crystal & symmetry & theory & result \\
\hline
ZrNiRuZn & Pmmm & r²SCAN & interband imaginary permittivity ε″ at 3 eV 20; interband imaginary permittivity ε″ at 5 eV 9.0 \\
Ti$_2$CuZn & P4/mmm & r²SCAN & interband imaginary permittivity ε″ at 0.5 eV 52; interband imaginary permittivity ε″ at 0.75 eV 31; interband imaginary permittivity ε″ at 1 eV 22; interband imaginary permittivity ε″ at 1.25 eV 15; interband imaginary permittivity ε″ at 1.5 eV 14; interband imaginary permittivity ε″ at 2 eV 14 \\
SrPdSn$_3$ & I4mm & r²SCAN & interband imaginary permittivity ε″ at 0.5 eV 53; interband imaginary permittivity ε″ at 0.75 eV 45; interband imaginary permittivity ε″ at 1 eV 28; interband imaginary permittivity ε″ at 1.25 eV 16; interband imaginary permittivity ε″ at 1.5 eV 16; interband imaginary permittivity ε″ at 2 eV 23 \\
GaSn2Bi & P4/mmm & r²SCAN+rVV10 & interband imaginary permittivity ε″ at 3 eV 14; interband imaginary permittivity ε″ at 5 eV 1.9 \\
BaRhPdBi$_2$ & P2$_1$/m & r²SCAN+rVV10 & interband imaginary permittivity ε″ at 3 eV 7.2; interband imaginary permittivity ε″ at 5 eV 7.5 \\
Ca$_4$MgPd$_3$ & I4/mcm & r²SCAN & interband imaginary permittivity ε″ at 3 eV 6.3; interband imaginary permittivity ε″ at 5 eV 3.1 \\
Mg$_4$GaSn & C2/m & r²SCAN & interband imaginary permittivity ε″ at 0.5 eV 111; interband imaginary permittivity ε″ at 0.75 eV 53; interband imaginary permittivity ε″ at 1 eV 33; interband imaginary permittivity ε″ at 1.25 eV 37; interband imaginary permittivity ε″ at 1.5 eV 29; interband imaginary permittivity ε″ at 2 eV 34 \\
Ca$_2$Ag$_4$In$_5$ & Immm & r²SCAN & interband imaginary permittivity ε″ at 3 eV 9.3; interband imaginary permittivity ε″ at 5 eV 3.3 \\
RhCu$_3$Al$_6$ & Pnnm & r²SCAN & interband imaginary permittivity ε″ at 0.5 eV 60; interband imaginary permittivity ε″ at 0.75 eV 35; interband imaginary permittivity ε″ at 1 eV 23; interband imaginary permittivity ε″ at 1.25 eV 22; interband imaginary permittivity ε″ at 1.5 eV 21; interband imaginary permittivity ε″ at 2 eV 24 \\
Sr3Ru2Ge7 & Cmmm & r²SCAN & interband imaginary permittivity ε″ at 3 eV 11; interband imaginary permittivity ε″ at 5 eV 7.3 \\
CaY2Al2 & P4/mbm & r²SCAN & interband imaginary permittivity ε″ at 3 eV 6.6; interband imaginary permittivity ε″ at 5 eV 6.4 \\
In$_{12}$GaSn$_3$ & P4/mmm & r²SCAN & interband imaginary permittivity ε″ at 0.5 eV 113; interband imaginary permittivity ε″ at 0.75 eV 76; interband imaginary permittivity ε″ at 1 eV 42; interband imaginary permittivity ε″ at 1.25 eV 48; interband imaginary permittivity ε″ at 1.5 eV 37; interband imaginary permittivity ε″ at 2 eV 19 \\
Sr$_3$Ga$_2$GeSi & Imm2 & r²SCAN & interband imaginary permittivity ε″ at 3 eV 12; interband imaginary permittivity ε″ at 5 eV 7.1 \\
RbPtP & P$\bar{6}$m2 & r²SCAN+rVV10 & interband imaginary permittivity ε″ at 3 eV 1.7; interband imaginary permittivity ε″ at 5 eV 3.4 \\
Ga2BiAs & P-4m2 & r²SCAN+rVV10 & interband imaginary permittivity ε″ at 0.5 eV 4.3; interband imaginary permittivity ε″ at 0.75 eV 4.7; interband imaginary permittivity ε″ at 1 eV 7.5; interband imaginary permittivity ε″ at 1.25 eV 11; interband imaginary permittivity ε″ at 1.5 eV 11; interband imaginary permittivity ε″ at 2 eV 12 \\
Pt$_2$CuZn$_6$ & C2/m & r²SCAN & interband imaginary permittivity ε″ at 3 eV 11; interband imaginary permittivity ε″ at 5 eV 7.6 \\
Y2Zn & I4/mmm & r²SCAN & interband imaginary permittivity ε″ at 3 eV 11; interband imaginary permittivity ε″ at 5 eV 5.0 \\
LaTaSe$_3$ & C2/m & r²SCAN & interband imaginary permittivity ε″ at 0.5 eV 4.1; interband imaginary permittivity ε″ at 0.75 eV 3.1; interband imaginary permittivity ε″ at 1 eV 3.4; interband imaginary permittivity ε″ at 1.25 eV 2.8; interband imaginary permittivity ε″ at 1.5 eV 2.6; interband imaginary permittivity ε″ at 2 eV 3.8 \\
TiPdPt & Pnma & r²SCAN & interband imaginary permittivity ε″ at 0.5 eV 59; interband imaginary permittivity ε″ at 0.75 eV 41; interband imaginary permittivity ε″ at 1 eV 40; interband imaginary permittivity ε″ at 1.25 eV 36; interband imaginary permittivity ε″ at 1.5 eV 31; interband imaginary permittivity ε″ at 2 eV 27 \\
ordered NiSn$_{0.5}$Ge$_{0.5}$ & Pbcm & r²SCAN & interband imaginary permittivity ε″ at 3 eV 13; interband imaginary permittivity ε″ at 5 eV 9.8 \\
BaCu$_2$AlSe$_4$ & I222 & r²SCAN+rVV10 & interband imaginary permittivity ε″ at 3 eV 1.8; interband imaginary permittivity ε″ at 5 eV 6.6 \\
Mg3In2Ga & Cmmm & r²SCAN & interband imaginary permittivity ε″ at 0.5 eV 19; interband imaginary permittivity ε″ at 0.75 eV 13; interband imaginary permittivity ε″ at 1 eV 26; interband imaginary permittivity ε″ at 1.25 eV 27; interband imaginary permittivity ε″ at 1.5 eV 13; interband imaginary permittivity ε″ at 2 eV 33 \\
LaRh2GeSi & I4mm & r²SCAN & interband imaginary permittivity ε″ at 0.5 eV 39; interband imaginary permittivity ε″ at 0.75 eV 31; interband imaginary permittivity ε″ at 1 eV 27; interband imaginary permittivity ε″ at 1.25 eV 21; interband imaginary permittivity ε″ at 1.5 eV 17; interband imaginary permittivity ε″ at 2 eV 16 \\
MgAg$_2$Al & Fm$\bar{3}$m & r²SCAN & interband imaginary permittivity ε″ at 3 eV 13; interband imaginary permittivity ε″ at 5 eV 2.3 \\
Sr$_2$MgPt$_3$Sb$_4$ & P$\bar{4}$m2 & r²SCAN & interband imaginary permittivity ε″ at 3 eV 10; interband imaginary permittivity ε″ at 5 eV 7.6 \\
Pa$_7$Te & Fm$\bar{3}$m & r²SCAN & interband imaginary permittivity ε″ at 3 eV 18; interband imaginary permittivity ε″ at 5 eV 12 \\
Ca$_4$AgAuN & Cmcm & r²SCAN & interband imaginary permittivity ε″ at 3 eV 5.0; interband imaginary permittivity ε″ at 5 eV 3.4 \\
TaCoAl & P-62m & r²SCAN & interband imaginary permittivity ε″ at 3 eV 24; interband imaginary permittivity ε″ at 5 eV 9.4 \\
Sc$_2$PTe & P6$_3$/mmc & r²SCAN & interband imaginary permittivity ε″ at 3 eV 9.8; interband imaginary permittivity ε″ at 5 eV 8.6 \\
La$_6$IrPd$_5$ & Immm & r²SCAN & interband imaginary permittivity ε″ at 3 eV 10; interband imaginary permittivity ε″ at 5 eV 11 \\
HfCo$_4$Cu & F$\bar{4}$3m & r²SCAN & interband imaginary permittivity ε″ at 3 eV 16; interband imaginary permittivity ε″ at 5 eV 9.3 \\
Ni5ZnAl2 & I4/mmm & r²SCAN & interband imaginary permittivity ε″ at 0.5 eV 82; interband imaginary permittivity ε″ at 0.75 eV 49; interband imaginary permittivity ε″ at 1 eV 31; interband imaginary permittivity ε″ at 1.25 eV 20; interband imaginary permittivity ε″ at 1.5 eV 19; interband imaginary permittivity ε″ at 2 eV 17 \\